{"compound": "melt-quenched amorphous InGaZnO4 (quench rate 270 K/ps)", "system": "Ga atom (with a share of the trapped electrons; neighbours O at 1.88, 1.88 and 1.93 Å; nearest metal In at 2.64 Å; 2.56 Å from the defect) at interstitial H (charge -1; as a hydroxyl; nearest metals Zn at 2.4 Å, Zn at 2.4 Å, In at 2.5 Å, Ga at 2.6 Å and In at 2.6 Å)", "method": "LAK on r2SCAN geometries", "remark": "such values missed their lab check; a learned potential made the glass; metals trap two of the electrons, and in HSE06 such forms are almost never as stable as charge +1; the sign means little, as η is near 1", "quadrupole coupling C_Q of ⁷¹Ga [MHz]": 9.2, "field-gradient asymmetry η": 0.94}